adsorbate-free Cu(111) against model SiOCH (methylated a-SiO2, 2.8 Si-bound CH3 and 1.4 OH per square nanometre), initial uptake of bis(ethylcyclopentadienyl)ruthenium after the inhibitor 1,3-dimethylimidazol-2-ylidene (100 Pa; a layer with a one-molecule gap in each cell wherever it stays), precursor at 10 Pa; transition-state theory on r²SCAN+rVV10 (no better than guessing on published processes) (remark: this method missed its lab check on sticking probabilities; first steps on ideal surfaces, not a film's selectivity; one patch of a glass that a learned potential made; the limits are for a further step that takes 1 s or no time; the slab may have a lower form; this approach missed its lab check on selectivity; uptake on Cu(111) is rough; uptake on SiOCH may be too high); lower limit of log10 of the uptake-rate ratio Cu(111)/SiOCH at 150 °C 6.1; upper limit of log10 of the uptake rate on Cu(111) over that on SiOCH at 150 °C 10.0